Simulation summary

PET-MAD-S 1.6 (machine-learned potential) predicts that BiInCsH in #156 has an incompressibility of 21 GPa.
DFT-PBEsol gives Hf₃ScO₂S₂ in #156 an incompressibility of 176 GPa.
MACE-MPA-0 (machine-learned potential) predicts that SnSr₂BaN in #123 has an incompressibility of 32 GPa.
SevenNet-l3i5 (machine-learned potential) gives Ca3Cd2Se4Te in Cm an incompressibility of 39 GPa.
DFT-PBEsol gives SnCoSi in #11 an incompressibility of 124 GPa.
SevenNet-0+D3(BJ) (machine-learned potential) predicts that Al₂Li₂Se₃Te in #5 has an incompressibility of 37 GPa.
DFT-PBEsol predicts that ordered Sc₀.₅In₀.₅N in #129 has an incompressibility of 195 GPa.
PET-OMat-S (machine-learned potential) predicts that Zn₅CdS₄Se₂ in #156 has an incompressibility of 61 GPa.